Computed values

Q: What does TASK give for O-vacancy defect near the interface of an amorphous Y2O3 film on amorphous SiO2 (at a depth of 3.7 Å in amorphous Y2O3 from interface 1, 3-fold coordinated by Y) (remark: one site in one model; shallow levels aren't counted; a lower structure may be missing)?
A: The stable charge state at the a-Y2O3 VBM is 2 e and the stable charge q with the Fermi energy at the amorphous Y2O3 conduction-band edge is 0.00 e.